First-principles data

compound	case	functional	remark	result
amorphous InGaZnO4	O atom (neighbours Ga at 1.85 Å (which has 4 O), Zn at 2.05 Å (4 O), Zn at 2.13 Å (5 O), In at 2.15 Å (5 O); 3.01 Å from the defect) at an O vacancy (charge 0; the missing O was bonded to 1 In, 1 Ga and 1 Zn; nearest metals Ga at 1.8 Å, In at 2.1 Å, Zn at 2.4 Å, Ga at 2.8 Å and Ga at 3.2 Å), 1 eV broadening, energy scale calibrated to ZnO's measured peak	r2SCAN with a full core hole	not checked against measurements; a learned potential made the glass; it may ionize in a larger cell	O K-edge absorption cross section at the 1st of 5 peaks 1.15 Mb; σ_peak (O K-edge, 2nd of 5 peaks) 1.08 Mb; absolute height of the 3rd of 5 oxygen K-edge absorption peaks 0.74 Mb; maximum cross-section of the 4th of 5 peaks in the O K-edge absorption spectrum 0.57 Mb; maximum cross-section of the 5th of 5 peaks in the O K-edge absorption spectrum 0.46 Mb
amorphous indium gallium zinc oxide with an atomic ratio of In:Ga:Zn = 1:3:6	O atom (neighbours Ga at 1.88 Å (which has 4 O), Zn at 1.98 Å (4 O), Zn at 2.10 Å (4 O), In at 2.25 Å (5 O)), no defects, quench #2, broadening = 1 eV, energy calibrated to expt. ZnO peak	LAK with a full core hole on r2SCAN geometries	not checked against measurements; a learned potential made the glass	O K-edge absorption cross section at the 1st of 3 peaks 1.08 Mb; σ_peak (O K-edge, 2nd of 3 peaks) 1.13 Mb; absolute height of the 3rd of 3 oxygen K-edge absorption peaks 0.44 Mb
amorphous oxide of In and Ga in the atomic ratio 1:1	O atom (neighbours Ga at 1.84 Å (which has 4 O), Ga at 1.88 Å (5 O), In at 2.24 Å (5 O); 3.86 Å from the defect) at an O vacancy (charge +2; the missing O was bonded to 2 In and 1 Ga; nearest metals In at 2.1 Å, In at 2.7 Å, Ga at 3.0 Å, Ga at 3.1 Å and Ga at 3.2 Å), 1 eV broadening, energies calibrated against the measured ZnO peak	LAK with a full core hole on r2SCAN geometries	not checked against measurements; a learned potential made the glass; includes a lasting rearrangement of the glass	O K-edge absorption cross section at the 1st of 2 peaks 1.03 Mb; σ_peak (O K-edge, 2nd of 2 peaks) 0.81 Mb
amorphous oxide of In and Zn in the atomic ratio 1:3	O atom (neighbours Zn at 1.93 Å (which has 4 O), Zn at 2.08 Å (4 O), In at 2.13 Å (4 O), In at 2.48 Å (6 O); 1.81 Å from the defect) at an O vacancy (charge +2; the missing O was bonded to 4 In; nearest metals In at 2.2 Å, In at 2.5 Å, In at 2.6 Å, In at 2.6 Å and Zn at 2.9 Å), 1 eV broadening, energies calibrated against the measured ZnO peak	LAK with a full core hole on r2SCAN geometries	not checked against measurements; a learned potential made the glass	O K-edge absorption cross section at the 1st of 2 peaks 1.09 Mb; σ_peak (O K-edge, 2nd of 2 peaks) 0.37 Mb
amorphous indium gallium zinc oxide with an atomic ratio of In:Ga:Zn = 3:1:2	O atom (neighbours Zn at 1.89 Å (which has 4 O), Zn at 1.92 Å (4 O), In at 2.04 Å (5 O)), no defects, quench #1, broadening = 1 eV, energy calibrated to expt. ZnO peak	LAK with a full core hole on r2SCAN geometries	not checked against measurements; a learned potential made the glass	O K-edge absorption cross section at the 1st of 4 peaks 0.74 Mb; σ_peak (O K-edge, 2nd of 4 peaks) 0.67 Mb; absolute height of the 3rd of 4 oxygen K-edge absorption peaks 0.48 Mb; maximum cross-section of the 4th of 4 peaks in the O K-edge absorption spectrum 0.48 Mb
amorphous indium gallium zinc oxide with an atomic ratio of In:Ga:Zn = 5:1:3	O atom (neighbours Ga at 1.85 Å (which has 4 O), Ga at 1.86 Å (4 O), In at 2.20 Å (6 O)), no defects, quench #2, broadening = 1 eV, energy calibrated to expt. ZnO peak	r2SCAN with a full core hole	not checked against measurements; a learned potential made the glass	O K-edge absorption cross section at the 1st of 2 peaks 1.06 Mb; σ_peak (O K-edge, 2nd of 2 peaks) 0.35 Mb